First-principles data

IrAl7 [Cmmm]; DFT (LDA); N(E) within ~0.2 eV of EF 0.313 states/eV per atom
GaBNP [P3m1], -1.5% (10-10) biaxial strain; PET-OMat-S (machine-learned potential); cell volume per atom 11.8 A^3/atom
SnO [Pmn21], +2% (001) biaxial strain; rVV10; min. optical phonon freq. at Γ (imag. as negative) 93.57 cm⁻¹
alpha-PbO2 [Pbcn], +1% uniaxial strain along [100], other dimensions held; DFT-HSE06; calculated Eg (direct) 0.296 eV; elastic strain energy 0.898 meV atom⁻¹; uniaxial stress σ (positive in tension) 2.049 GPa
Sr6SnGeNF [F-43m], on the lattice of Sr6SnPbNF; evGW0@r²SCAN; calculated band gap 0.49 eV
MoSi [P4/nmm]; DFT-r2SCAN; N(E) within ~0.2 eV of EF 0.326 states/eV per atom; average vF 4.534 10⁵ m/s; Drude plasma energy ħω_p averaged over directions 3.829 eV; in-plane Drude plasma frequency 4.004 eV; c-axis unscreened plasma energy 3.453 eV; ⟨ρλ⟩ (orientational average) 18.50 10⁻¹⁶ Ω m²
MgCdSn2P4 [I-4]; DFT-r2SCAN; conduction-band effective mass 0.12 mₑ
RbSnSb [R3m]; PET-MAD-S 1.6 (machine-learned potential); cell volume per atom 39.0 A^3/atom